Computed values

1. Ca3InO(11-20) slab (space group P6_3/mmc, hexagonal), 6.8 Å film: r²SCAN WF 3.31 eV
2. Ti4Mo(001) slab (space group P2_1/m, monoclinic), 8.0 Å film: HSE WF 3.26 eV
3. Zr3As2, (001)-oriented film, about 10 Å thick, with Hf for the outermost Zr: HSEsol WF 4.11 eV
4. Sr2Pd2Ag (space group P4/mbm), (100) surface, 11.1 Å film: HSE WF 2.31 eV
5. Ru5Pt4 (space group I4/mmm), (001) surface, 7.6 Å film: HSE WF 5.31 eV
6. NiCu3 (space group R-3m), (11-20) surface, 5.0 Å film: GGA-PBEsol WF 4.55 eV
7. Sc3Ru2Ir (space group P4/mmm), (110) surface, 9.0 Å film: r²SCAN WF 4.10 eV
8. TiAs2-type hafnium diantimonide(010) slab, 11.2 Å film: r²SCAN WF 4.94 eV
9. LaO (space group I-43m), (110) surface, 10.5 Å film: r²SCAN WF 2.34 eV
10. BaY4In5(110) slab (space group P4/mmm, tetragonal), 5.3 Å film: HSE WF 3.29 eV
11. Sc2PdSi2(100) slab (space group P4/mbm, tetragonal), 12.6 Å film: GGA-PBEsol WF 3.68 eV
12. CaY2As2(100) slab (space group P4/mbm, tetragonal), 11.6 Å film: HSE WF 3.54 eV
13. La5Ga4Al(110) slab (space group P4/mmm, tetragonal), 10.5 Å film: GGA-PBEsol WF 2.80 eV
14. MgNiSi (space group Pnma), (010) surface, 11.9 Å film: MS-B86bl WF 4.34 eV
15. PtPdNi2, (11-20) film, about 8 Å thick: GGA-PBEsol WF 4.94 eV
16. TiIn(110) slab (space group Pmma, orthorhombic), 10.2 Å film: GGA-PBEsol WF 3.99 eV